Calculated properties

* initially bare TiN(100), then modified (N replaced by O: 1.4 per nm²), recoil ejection of Ti from the surface, kick along the outward normal to the Ti atom, which has 4 Ti-N and 1 Ti-O bonds to the surface and lies 0.20 Å below the highest atom, 0.71 nm² cell at 0 K: r2SCAN molecular dynamics (remark: not checked against measurements; the free atom's calculated spin isn't the real one's; from the kinematics of one elastic head-on hit from behind, so not a sputtering threshold) minimum He ion energy to give the threshold recoil 30.3 eV, minimum Ne ion energy to give the threshold recoil 10.3 eV, minimum Ar ion energy to give the threshold recoil 8.69 eV, minimum Kr ion energy to give the threshold recoil 9.32 eV, minimum Xe ion energy to give the threshold recoil 11.0 eV, minimum electron energy to give the threshold recoil 162 keV